formula & functional & remark & bond dissociation energy at 0 K [eV] \\
\hline
Ga(AsH$_{3}$) + Cl channel of gas-phase GaCl(AsH$_{3}$) dissociation & r2SCAN-D4//ωB97X-D3(BJ) & not checked against measurements & 4.65 \\
gas-phase dissociation SiF(NHMe) → SiF + NHMe & CCSD(T)//ωB97X-D3(BJ) & not checked against measurements & 4.42 \\
the gas-phase dissociation AsO2F → AsOF + O & ωB97M-V//ωB97X-D3(BJ) & not checked against measurements & 2.48 \\
gas-phase dissociation ZnMe2(PH3) → ZnMe2 + PH3 & r2SCAN-D4//ωB97X-D3(BJ) & not checked against measurements & 0.09 \\